Calculated properties

r2SCAN gives a TiN(001)/a-ZrO2/TiN(001) stack with 5.2 additional O atoms per nm² (IF2) (remark: one small model of the interface) a number of N-Zr bonds per unit area across the electrode/oxide interface of 1.7 per nm², a ⟨d(N-Zr)⟩ for bonds from the electrode to the oxide of 2.74 Å, a number of Ti-O bonds per unit area across the electrode/oxide interface of 12.9 per nm² and a ⟨d(Ti-O)⟩ for bonds from the electrode to the oxide of 1.90 Å.